Simulation summary

r2SCAN+rVV10 gives RbK₂LiCl₄ (Cmcm) a mean Bader basin volume V_Bader of Rb of 30.1 Å³, a mean Bader basin volume V_Bader of K of 20.5 Å³, a mean Bader basin volume V_Bader of Li of 3.7 Å³ and a mean Bader basin volume V_Bader of Cl of 39.0 Å³.
r²SCAN gives Rb2HgZr3O8 (R3m) a mean Bader basin volume V_Bader of Rb of 27.6 Å³, a mean Bader basin volume V_Bader of Hg of 24.1 Å³, a mean Bader basin volume V_Bader of Zr of 10.5 Å³ and a mean Bader basin volume V_Bader of O of 16.4 Å³.
r²SCAN gives LaGdO₃ (Pnma) a mean Bader basin volume V_Bader of La of 19.3 Å³, a mean Bader basin volume V_Bader of Gd of 14.3 Å³ and a mean Bader basin volume V_Bader of O of 15.1 Å³.
r²SCAN gives V5W11 (P4/mmm) a mean Bader basin volume V_Bader of V of 10.1 Å³ and a mean Bader basin volume V_Bader of W of 17.2 Å³.
r²SCAN gives UMo₁₃P₉ (P-6m2) a mean Bader basin volume V_Bader of U of 18.8 Å³, a mean Bader basin volume V_Bader of Mo of 14.0 Å³ and a mean Bader basin volume V_Bader of P of 15.1 Å³.
r²SCAN gives Cd3InCr8S16 (R3m) a mean Bader basin volume V_Bader of Cd of 20.1 Å³, a mean Bader basin volume V_Bader of In of 19.7 Å³, a mean Bader basin volume V_Bader of Cr of 10.0 Å³ and a mean Bader basin volume V_Bader of S of 24.2 Å³.
r²SCAN gives Gd₄Hf₃O₁₂ (P-1) a mean Bader basin volume V_Bader of Gd of 14.3 Å³, a mean Bader basin volume V_Bader of Hf of 10.4 Å³ and a mean Bader basin volume V_Bader of O of 13.9 Å³.
r2SCAN+U gives Li₄Ni₃Fe(PO₄)₄ (Pm) a mean Bader basin volume V_Bader of Li of 3.0 Å³, a mean Bader basin volume V_Bader of Ni of 9.2 Å³, a mean Bader basin volume V_Bader of Fe of 9.8 Å³, a mean Bader basin volume V_Bader of P of 2.8 Å³ and a mean Bader basin volume V_Bader of O of 13.6 Å³.
r²SCAN predicts that CaSiO₃ (C2/c) has a mean Bader basin volume V_Bader of Ca of 11.8 Å³, a mean Bader basin volume V_Bader of Si of 2.9 Å³ and a mean Bader basin volume V_Bader of O of 15.9 Å³.
r²SCAN predicts that CdTiGeO₅ (C2/c) has a mean Bader basin volume V_Bader of Cd of 14.7 Å³, a mean Bader basin volume V_Bader of Ti of 6.8 Å³, a mean Bader basin volume V_Bader of Ge of 7.7 Å³ and a mean Bader basin volume V_Bader of O of 13.3 Å³.
r²SCAN gives Rh₂HfSi (Cmcm) a mean Bader basin volume V_Bader of Rh of 18.1 Å³, a mean Bader basin volume V_Bader of Hf of 12.8 Å³ and a mean Bader basin volume V_Bader of Si of 11.5 Å³.
r2SCAN+rVV10 predicts that La4GaTeS2 (P2/m) has a mean Bader basin volume V_Bader of La of 24.0 Å³, a mean Bader basin volume V_Bader of Ga of 36.0 Å³, a mean Bader basin volume V_Bader of Te of 39.7 Å³ and a mean Bader basin volume V_Bader of S of 29.5 Å³.
r²SCAN predicts that Rb₂K₃NpO₆ (C2/m) has a mean Bader basin volume V_Bader of Rb of 25.3 Å³, a mean Bader basin volume V_Bader of K of 21.2 Å³, a mean Bader basin volume V_Bader of Np of 13.4 Å³ and a mean Bader basin volume V_Bader of O of 17.2 Å³.
r²SCAN gives Mg6PdIn (P4/mmm) a mean Bader basin volume V_Bader of Mg of 8.9 Å³, a mean Bader basin volume V_Bader of Pd of 57.5 Å³ and a mean Bader basin volume V_Bader of In of 49.8 Å³.
r²SCAN predicts that InGa6Sn (Amm2) has a mean Bader basin volume V_Bader of In of 22.5 Å³, a mean Bader basin volume V_Bader of Ga of 19.7 Å³ and a mean Bader basin volume V_Bader of Sn of 24.3 Å³.
r2SCAN+rVV10 predicts that Ce₂H₂ICl₃ (P3m1) has a mean Bader basin volume V_Bader of Ce of 19.2 Å³, a mean Bader basin volume V_Bader of H of 8.1 Å³, a mean Bader basin volume V_Bader of I of 41.8 Å³ and a mean Bader basin volume V_Bader of Cl of 30.7 Å³.
r²SCAN gives TlPdTeO₆ (P-31c) a mean Bader basin volume V_Bader of Tl of 18.2 Å³, a mean Bader basin volume V_Bader of Pd of 11.5 Å³, a mean Bader basin volume V_Bader of Te of 9.1 Å³ and a mean Bader basin volume V_Bader of O of 13.2 Å³.
r²SCAN predicts that Y₃Mg₃Zn₂Al (P-62m) has a mean Bader basin volume V_Bader of Y of 19.1 Å³, a mean Bader basin volume V_Bader of Mg of 8.9 Å³, a mean Bader basin volume V_Bader of Zn of 37.9 Å³ and a mean Bader basin volume V_Bader of Al of 47.7 Å³.
r²SCAN predicts that Fe7Co2 (P-3m1) has a mean Bader basin volume V_Bader of Fe of 11.3 Å³ and a mean Bader basin volume V_Bader of Co of 11.9 Å³.
r2SCAN+U predicts that K₂Ni(H₂P₂O₇)₂·2H₂O (P-1) has a mean Bader basin volume V_Bader of K of 20.7 Å³, a mean Bader basin volume V_Bader of Ni of 8.8 Å³, a mean Bader basin volume V_Bader of H of 1.5 Å³, a mean Bader basin volume V_Bader of P of 2.9 Å³ and a mean Bader basin volume V_Bader of O of 17.0 Å³.
r2SCAN+rVV10 predicts that TiSiTe₆ (C2/m) has a mean Bader basin volume V_Bader of Ti of 10.7 Å³, a mean Bader basin volume V_Bader of Si of 17.0 Å³ and a mean Bader basin volume V_Bader of Te of 34.5 Å³.
r²SCAN gives TmAgGe (P-62m) a mean Bader basin volume V_Bader of Tm of 16.0 Å³, a mean Bader basin volume V_Bader of Ag of 20.5 Å³ and a mean Bader basin volume V_Bader of Ge of 23.1 Å³.
r²SCAN gives MgRuCuGa (F-43m) a mean Bader basin volume V_Bader of Mg of 5.0 Å³, a mean Bader basin volume V_Bader of Ru of 21.4 Å³, a mean Bader basin volume V_Bader of Cu of 14.8 Å³ and a mean Bader basin volume V_Bader of Ga of 13.9 Å³.
r2SCAN+U predicts that NiPtF₆ (P-31c) has a mean Bader basin volume V_Bader of Ni of 8.7 Å³, a mean Bader basin volume V_Bader of Pt of 12.0 Å³ and a mean Bader basin volume V_Bader of F of 12.2 Å³.
r²SCAN predicts that Nb₃VMn₂ (P4/mmm) has a mean Bader basin volume V_Bader of Nb of 15.5 Å³, a mean Bader basin volume V_Bader of V of 12.8 Å³ and a mean Bader basin volume V_Bader of Mn of 14.5 Å³.
r²SCAN gives Sc₂FeIrGa₄ (Amm2) a mean Bader basin volume V_Bader of Sc of 11.4 Å³, a mean Bader basin volume V_Bader of Fe of 16.1 Å³, a mean Bader basin volume V_Bader of Ir of 23.8 Å³ and a mean Bader basin volume V_Bader of Ga of 17.1 Å³.
r²SCAN gives Ca₃Au₃Zn₂ (Cmcm) a mean Bader basin volume V_Bader of Ca of 14.7 Å³, a mean Bader basin volume V_Bader of Au of 32.6 Å³ and a mean Bader basin volume V_Bader of Zn of 18.8 Å³.
r²SCAN gives YFe₂Al (Pmma) a mean Bader basin volume V_Bader of Y of 16.4 Å³, a mean Bader basin volume V_Bader of Fe of 16.0 Å³ and a mean Bader basin volume V_Bader of Al of 21.0 Å³.
r2SCAN+rVV10 predicts that C₁₂H₂₈BrN (I-4) has a mean Bader basin volume V_Bader of C of 8.7 Å³, a mean Bader basin volume V_Bader of H of 6.5 Å³, a mean Bader basin volume V_Bader of N of 7.2 Å³ and a mean Bader basin volume V_Bader of Br of 42.2 Å³.
r2SCAN+rVV10 predicts that C₁₃H₁₂Cl₂O₆Zn (P-1) has a mean Bader basin volume V_Bader of Zn of 10.3 Å³, a mean Bader basin volume V_Bader of H of 6.2 Å³, a mean Bader basin volume V_Bader of C of 9.1 Å³, a mean Bader basin volume V_Bader of O of 14.8 Å³ and a mean Bader basin volume V_Bader of Cl of 31.3 Å³.
r2SCAN+rVV10 predicts that CrHf3Te8 (R-3m) has a mean Bader basin volume V_Bader of Cr of 12.4 Å³, a mean Bader basin volume V_Bader of Hf of 14.7 Å³ and a mean Bader basin volume V_Bader of Te of 38.7 Å³.
r2SCAN+rVV10 gives C₇H₆K₃N₃O₄PbS₃ (P2₁/m) a mean Bader basin volume V_Bader of K of 20.4 Å³, a mean Bader basin volume V_Bader of Pb of 23.5 Å³, a mean Bader basin volume V_Bader of C of 9.3 Å³, a mean Bader basin volume V_Bader of O of 16.2 Å³, a mean Bader basin volume V_Bader of N of 21.3 Å³ and a mean Bader basin volume V_Bader of H of 7.0 Å³.